Simulation summary

Calculations on a neutral vacancy on the oxygen sublattice (5-fold site) in HgBa2CuO4 in P4/mmm (relative to the pure elements, supercell of 32 atoms) with MACE-MPA-0 (machine-learned potential) yield a formation energy of 2.5 eV.
Calculations on a neutral vacancy on the silicon sublattice (site 4 of 5) in Si5C in P-6m2 (periodic cell with 36 atoms) with r2SCAN (remark: doubtful: the result may have an error that comes from the set-up or the analysis) yield a mean radial shift ⟨Δr⟩ of the defect's first neighbours (negative if inward) of 0.130 angstrom.